[r²SCAN] Cu₂GaZr (space group P6₃/mmc, no. 194), point defect Ti(Zr), 1 in 8: lattice constant a = 4.156 Å, lattice constant c = 8.003 Å, mean distance from the doped site to its 8 nearest neighbours = 2.663 Å, change in volume per atom = -1.041 %
[PBEsol+D3] InGaSe2 (space group C2/m), sheet, 1 layer: electron affinity = 4.03 eV
[vdW-DF-cx] Ge₆HfNi₆(101̄1) (space group P6/mmm, no. 191), 3.8 Å film: density of states within about 0.2 eV of the Fermi level = 1.043 states/eV per atom
[HSE] Au3Sn3BiSb2 (space group P1) (remark: doubtful: it includes the strain energy of another functional's geometry): formation energy = 0.02 eV per atom
[HSE12s] Ge₃La₂O₂Sc₄ (space group I4/mmm, no. 139): density of states within about 0.4 eV of the Fermi level = 0.491 states/eV per atom
[HSE] AlGaNSb(0 1 0) (space group Cc, no. 9), 11.2 Å film: theoretical band gap = 1.21 eV
[r²SCAN] FInO₄W (space group C2/m, no. 12), point defect N(O) (site 1 of 3), 1 in 16: net spin moment of the cell = 1 μB, largest spin moment on one atom = 0.636 μB
[GGA-PBEsol] Ba₆HfO₈ (space group Fm3̄m, no. 225), neutral point defect V(Ba), 30-atom cell (remark: doubtful: the moment doesn't fit the electron count, so bands are partly filled on this k-mesh): net spin moment of the cell = 1.732 μB, largest spin moment on one atom = 0.219 μB